According to PET-OMAD-S (machine-learned potential), CuInSSe in R3m, no. 160 has a formation energy of -0.40 eV/atom.
According to LDA+U, V substituting for Ti in rutile TiO2 in P42/mnm (1 in 8) has a largest spin moment on one atom of 0.959 μB.
At the DFT-PBE level, the ordered Mg0.75Zn0.25O (110) surface in P4/mmm, no. 123 (thickness t = 8.5 Å) shows a surface energy of 0.80 J/m2.
According to DFT-PBE, the TiSnS4 (110) surface in Imma, no. 74 (thickness t = 5.0 Å) has an electron affinity of 5.23 eV.
According to DFT-PBE, LiZnP (lithium zinc phosphide) in F-43m, no. 216 has a static dielectric constant of 16.2. When it is measured, the static permittivity is 9.6 (zincblende).
At the PBE0@PBE level, a (110) slab of Si2N2O (disilicon dinitride oxide) in Cmc2_1, no. 36 (thickness t = 4.7 Å) shows an electron affinity of 2.53 eV.
At the HSE03 level, a (111) slab of Cu2O (copper(I) oxide) in Pn-3m, no. 224 (thickness t = 4.9 Å) shows a calculated band gap of 1.77 eV. In the lab, bulk Cu2O (Pn-3m) shows a band gap of 2.1 eV (298 K).
According to DFT-PBE, the HgGeSe2 (100) surface in Pmn2_1, no. 31 (thickness t = 5.9 Å) (remark: doubtful: it includes the strain energy of another functional's geometry) has a surface energy of 0.28 J/m2.
According to DFT (LDA), a magnesium dopant on a lithium site (Mg_Li) (9-fold site) in Li3Sb (lithium antimonide) in P6_3/mmc, no. 194 (doped with 1.85% magnesium) has a lattice constant a of 4.567 Å, a lattice constant c of 8.108 Å, a mean distance from the doped site to its 9 nearest neighbours of 2.960 Å and a change in volume per atom of -0.001 %.
According to MACE-MPA-0 (machine-learned potential), a zirconium dopant on a chromium site (Zr_Cr) in HfCr3N4 in Pm-3m, no. 221 (1 out of 12) (remark: not the ground state) has a substitution energy of -2.78 eV.
According to DFT-PBE, a neutral Se vacancy in Zn2SSe in C222 (under +0.75% of biaxial strain in the (110) plane ({100} on the underlying cubic axes), 32-atom cell) has a mean outward shift of the defect site's first shell of neighbours of -0.122 Å and a largest shift of a host atom of 0.702 Å.
According to DFT-PBE, the MgZr2TiBi2 (100) surface in Immm, no. 71 (thickness t = 8.3 Å) has a calculated band gap of 0.00 eV.
At the DFT-r2SCAN level, a neutral interstitial hydrogen atom (H_i) in SnSiGeO6 in P1, no. 1 (27-atom host supercell) shows a calculated widest gap near the Fermi level of 3.110 eV and a calculated gap between filled and empty levels of 0.000 eV.
At the DFT-PBEsol level, the (100) surface of SrCuNiAs2 in I-4m2 (6.2 Å film) shows a density of states within about 0.2 eV of the Fermi level of 0.561 states/eV per atom.
At the HSE06@PBE level, a neutral Ge-on-Si antisite (next to 4 Ge) in Ge3Si2 in R-3m (30-atom cell) (remark: doubtful) shows a calculated widest gap near the Fermi level of 0.992 eV and a calculated gap between filled and empty levels of 0.992 eV. Experiment gives Si0.4Ge0.6 (alloy, amorphous) an optical gap of 1.41 eV (film, hydrogenated alloy).
According to PBE+D3(BJ), ordered WSe1.5Te0.5 in C2/m, no. 12 has a hole mass (harmonic mean over directions) of 0.976 m_e.